Computed values

* VGa2Al8 [P-1], (001) surface, 13.9 Å film: DFT-HSE06 theoretical band gap 0.00 eV
* Yb$_6$O$_6$SeS$_2$ [#162]: DFT-PBEsol (remark: doubtful: two programs disagree under PBEsol; 4f levels left out) theoretical band gap 2.55 eV
* Ni$_3$Fe [#123]: HSE12s theoretical band gap 0.00 eV
* FrTl2Cl3 [I4/mmm], (100) surface, 9.4 Å film: mBEEF theoretical band gap 3.89 eV
* ordered Co$_2$HfSi$_{0.5}$Ge$_{1.5}$ [#38]: DFT-HSE06 theoretical band gap 0.00 eV
* WTi$_3$O$_8$ [#71], (010) facet, 9.8 Å film: DFT-HSE06 theoretical band gap 0.00 eV
* CrB [#63]: HISS theoretical band gap 0.00 eV; vs measured: band gap = 0 eV (orthorhombic, Bf type, metallic, no gap)
* LaYO3 [P6/mmm], (10-11) surface, 4.0 Å film: HSE12 theoretical band gap 4.11 eV
* Cu$_2$Ag$_2$TiTe$_4$ [#5]: revPBE0 theoretical band gap 2.27 eV
* Y$_2$Sb, (001) slab, about 8 Å thick: LDA+U theoretical band gap 0.00 eV
* TiNb4Ge3 [I4/mcm]: DFT-HSE06 theoretical band gap 0.00 eV
* CuFe$_2$S$_3$ [#62], (010) facet, 9.6 Å film: DFT-r2SCAN theoretical band gap 0.00 eV